{"formula": "polar orthorhombic (Pca21) ZrO2 with Gd on 6.25% of the cation sites and compensating vacancies on 1.56% of the O sites", "case": "(001) film at +1% biaxial strain, one quasi-random Zr30Gd2O63 cell, uniform polarization reversal through the tetragonal structure", "xc": "HSE06 on r2SCAN+rVV10 geometries", "remark": "not checked against measurements", "polarisation switching barrier [meV per formula unit]": 25.3}
{"formula": "Si(100)-(2×1), with one H on each dimer atom", "case": "reaction Ru(cymene)(chd) → Ru(cymene)* + chd (Ru(cymene)(chd) = (1,3-cyclohexadiene)(p-cymene)ruthenium), 1.18 nm² cell, gas at 10 Pa", "xc": "transition-state theory on rev-vdW-DF2//r2SCAN+rVV10", "remark": "this method missed its lab check on sticking probabilities; a lower path may exist; crowded by its periodic images", "Arrhenius activation energy for reaction from the adsorbed state (250 °C) [eV]": 1.41, "log k (base 10, k in s⁻¹) for the surface reaction from the adsorbed state at 250 °C": -0.6, "log10 of the reaction probability per impingement at T = 250 °C": -12.7}
{"formula": "reaction cyclo[CCCHCHCH]* → CCHCHCHC* on Si-terminated C49-TiSi2(021) (axes a < c < b)", "xc": "optB88-vdW//rev-vdW-DF2", "remark": "not checked against measurements", "ΔE of reaction with adsorbates at infinite separation [eV]": 0.31}
{"formula": "AlMeCl2 adsorbed on bare RuAl(110)", "case": "coverage 1.00 per nm², intact", "xc": "vdW-DF2", "remark": "at best metastable, as a reacted form is lower in r2SCAN+rVV10", "shortest Al-Ru bond length between adsorbate and surface [Å]": 2.81}
{"formula": "aqueous species CH3N5", "case": "singlet, protonated at ring N; ligand, in any protonation state: 5-aminotetrazolate", "xc": "ωB97M-V/SMD//B3LYP-D4 with no outer waters", "q_IAO(most negative donor atom) [e]": -0.41, "intrinsic atomic orbital (IAO) charge of the most positive hydrogen [e]": 0.383}
{"formula": "wet-etch step in which aqueous OH⁻ breaks the Si-Sn bond of the SiGeSn cluster model SiH2(OH)-SnH3", "case": "with 3 extra explicit water molecules and 1 M etchant, via an associative route", "xc": "PBE0-D3(BJ)/SMD//B3LYP-D4", "remark": "this method missed its lab check", "ΔG of the product complex vs. separated reactants (25 °C) [kJ mol⁻¹]": -71.1}
{"formula": "monoclinic ZrO2", "case": "zirconium self-interstitial, charge +1, spin 1/2, about C1 symmetry, nucleus: Zr with 7 O at 2.13 to 2.44 Å and 2 Zr at 2.57 to 2.76 Å, part of the defect and with the most spin", "xc": "HSE06", "remark": "hardly checked against measurements for such a metal; much of the isotropic part may be the PAW potential's error; the isotropic part is numerically unsure by about 3 MHz; the orbital term is left out, and may be large; the isotropic part lacks core polarization", "isotropic component of the ⁹¹Zr hyperfine tensor [MHz]": -36.9}
{"formula": "SiOCH model surface of methylated a-SiO2 (2.8 Si-CH3/nm², 1.4 OH/nm²)", "case": "reaction CF3COOH → O2CCF3* + H* (opening one of the surface's Si-O bonds), surface cell area 1.45 nm², p = 10 Pa", "xc": "transition-state theory on HSE06-D3(BJ)//r2SCAN+rVV10", "remark": "r2SCAN+rVV10 missed its lab check on sticking probabilities; one patch of a glass that a learned potential made; the product can fall back, so it assumes a further step that takes 1 s; the slab may have a lower form; with estimated vibrations", "lg(r_net / s⁻¹) per site, competing pathways excluded, T = 150 °C": -16.7, "lg(r_net / s⁻¹) per site, competing pathways excluded, T = 250 °C": -16.3, "lg(r_net / s⁻¹) per site, competing pathways excluded, T = 350 °C": -16.0, "lg(r_net / s⁻¹) per site, competing pathways excluded, T = 450 °C": -15.7}
{"formula": "decomposition of chemisorbed or physisorbed SiH2CH2CHCH2 to surface-bound SiHCH2CHCH2 and H on Ni/Si-terminated NiSi(111)", "xc": "rev-vdW-DF2", "remark": "not checked against measurements; the surface itself rearranges", "ΔE of reaction with adsorbates at infinite separation [eV]": -0.59}
{"formula": "SiMe3(NEt2) adsorbed on hydroxylated anatase TiO2(001), with 4.7 terminal OH per nm²", "case": "molecularly adsorbed at 0.78 per nm²", "xc": "r2SCAN+rVV10", "remark": "not checked against measurements; the real surface's reconstruction is left out; at best metastable, as a reacted form is lower in r2SCAN+rVV10", "E_slab+ads − E_slab − E_ads,free [eV]": -0.78}
{"formula": "interstitial Al solute atom in organically modified silicate glass (SiCOH) with two methyl groups to every three Si", "case": "for q = +2, averaged over cells with only the lowest-energy site of each counted", "xc": "r2SCAN", "remark": "the glass is a bond-switching model", "net Bader charge of Al [e]": 1.86, "total magnetic moment [Bohr magnetons]": 1}
{"formula": "gas-phase reaction Hf(CH3O)3Cp + C6H5OH → Hf(OC6H5)(CH3O)2Cp + CH3OH", "case": "second reactant: a molecular model of a phenolic hydroxyl; surface modeled: an oxidised carbon mask, or a resist", "xc": "PBE0-D3(BJ)//ωB97X-D3(BJ)", "remark": "not checked against measurements", "ΔrH(298 K) [kJ mol⁻¹]": -12.4}
{"formula": "atomic O adsorbed on Rh(111) precovered with 1.3 (Cp) per nm²", "case": "1.57 nm² cell", "xc": "RPBE//rev-vdW-DF2", "remark": "the same calculation in rev-vdW-DF2 missed its lab check on clean surfaces", "formation energy (reference species: H2O(g), H2(g)) [eV]": 0.65}
{"formula": "layered hexagonal GaN co-doped with 8.33 cat% Li and 8.33 cat% Nb, held flat", "case": "σ = 0, single SQS configuration, Ga40Li4Nb4N48", "xc": "PBEsol", "remark": "not checked against measurements", "energy relative to the wurtzite phase [meV per formula unit]": 247.5}
{"formula": "tetragonal CaRu2As2", "sg": "I4/mmm", "case": "r2SCAN-optimized geometry", "xc": "r2SCAN+SOC + Boltzmann transport with a constant mean free path", "remark": "the same calculation in r2SCAN missed its lab check", "ordinary Hall effect (OHE) coefficient in a weak a-axis magnetic field at 295 K (negative for electrons) [×10⁻¹⁰ m³/C]": 2.60, "normal Hall coefficient at 295 K in a weak magnetic field parallel to c (negative for n-type conduction) [×10⁻¹⁰ m³/C]": -4.47, "direction-averaged ordinary low-field Hall coefficient RH at 295 K (negative for electrons) [×10⁻¹⁰ m³/C]": 0.242}
{"formula": "a-HfO2 with a surface OH coverage of 6.7 per nm²", "case": "full inhibitor layer of chlorotrimethylsilane (bound by SiMe3Cl + H* → SiC3H9* + HCl), surface cell area 1.19 nm², 2.5 molecules nm⁻²", "xc": "rev-vdW-DF2//r2SCAN+rVV10", "remark": "r2SCAN+rVV10 missed its lab check on layers' densities and losses; one patch of a glass that a learned potential made", "mean reaction energy, ΔE_rxn, per molecule [eV]": -0.15, "reaction energy for re-adsorption of the most weakly bound molecule [eV]": 0.01}
{"formula": "decomposition of surface-bound CH3C(C)C(C)CH3 to surface-bound CH3C(C)C(C)CH2 and hydrogen adatom on Ru(10-11)", "xc": "harmonic transition-state theory on optB88-vdW//rev-vdW-DF2", "remark": "the same calculation in rev-vdW-DF2 missed its lab check on barriers", "log10 k_fwd (s⁻¹) at 200 °C": 3.9, "log10 k_fwd (s⁻¹) at 300 °C": 5.4, "log10 k_fwd (s⁻¹) at 400 °C": 6.4, "lg(k_rev/s⁻¹) at 300 °C, site-normalised, unit coverages": 6.4}
{"formula": "clean (110) surface of tungsten", "case": "N atom (bonded to 2 C and Hf, and to W of the surface; one of 3 alike) of intact adsorbed HfCp(NMe2)3, surface coverage 0.88 nm⁻²", "xc": "RPBE ΔSCF on r2SCAN+rVV10 geometries", "remark": "not checked against measurements", "N 1s core-level shift (CLS) referenced to N with 2 C and one Hf as bonded neighbors in the free CpHf(NMe2)3 molecule, corrected by adding the work function of the adsorbate-free surface [eV]": 0.94}
{"formula": "4H-SiC", "sg": "P6_3mc", "case": "iron at the silicon position, 4H polytype, charge +2, spin 1, on the hexagonal site of Si, about C3v symmetry, nucleus: Si with 4 C at 1.87 to 1.93 Å, 3.11 Å from the atom with the most spin, mean of 3 alike", "xc": "HSE06", "remark": "may be spin-contaminated", "Voronoi spin population of the atom [electrons]": 0.011, "s-orbital spin population in the atom's PAW sphere [electrons]": 0.002, "site-projected net spin of p character (PAW sphere) [electrons]": 0.007, "d-orbital spin population in the atom's PAW sphere [electrons]": -0.001}
{"formula": "N_O defect in a-In-Zn-O (In/Zn = 1/3)", "case": "n-type limit (EF at the CBM), ½N2 and ½O2 reservoirs, O site with pre-defect bonds Zn–O 1.97, 1.99, 2.06 Å and In–O 2.22 Å", "xc": "HISS", "remark": "a learned potential made the glass; not checked against measurements, and a related check on crystals missed; a single hole may be bound too weakly; one site in one model", "defect formation energy E^f[X^q] for q = 0 [eV]": 4.97}
{"formula": "amorphous phase of InGaZnO4 (270 K/ps quench)", "case": "O atom (bonded to 1 Ga and 3 Zn; 2.98 Å from the defect) at interstitial H (charge -1; as H on metal; nearest metals Zn at 1.7 Å, In at 1.8 Å, Zn at 2.9 Å, Ga at 3.2 Å and In at 3.4 Å)", "xc": "HSE06 on r2SCAN geometries", "remark": "such values missed their lab check; a learned potential made the glass; usually not the lowest form at this charge; includes a lasting rearrangement of the glass; the sign means little, as η is near 1", "¹⁷O quadrupolar coupling constant C_Q [MHz]": 2.84}
{"formula": "wet-etch step in which aqueous HF2⁻ breaks the Si-O bond of the SiO2 cluster model Si(OSiH3)2Cl-OSiH3", "case": "with 3 extra explicit water molecules and 1 M etchant, via an associative route", "xc": "LC-ωPBE-D3(BJ)/SMD//B3LYP-D4", "remark": "this method missed its lab check; the change with temperature is unreliable", "base-10 logarithm of the per-bond Eyring rate in s⁻¹ at 80 °C and an etchant concentration of 1 mol L⁻¹": 3.4}
{"formula": "hexagonal LiB", "sg": "P6_3/mmc", "xc": "LAK", "remark": "not checked against measurements; the lattice has imaginary phonons at 295 K in one or more functionals", "ballistic conductance per unit area across the (0001) plane [×10¹⁵ S/m²]": 0.764, "ballistic conductance per unit area across the (10-10) plane [×10¹⁵ S/m²]": 0.197, "ballistic conductance per unit area across the (11-20) plane [×10¹⁵ S/m²]": 0.201, "ballistic conductance per unit area across the (10-11) plane [×10¹⁵ S/m²]": 0.576, "average Sharvin conductance per unit area over all plane orientations [×10¹⁵ S/m²]": 0.426}
{"formula": "gaseous Mo((CH3)3CNH)Cl3", "xc": "ωB97M-V//ωB97X-D3(BJ)", "remark": "the singlet is spin-contaminated, so the true gap may be twice this", "singlet–triplet splitting E(S) − E(T) [kJ mol⁻¹]": 29.8}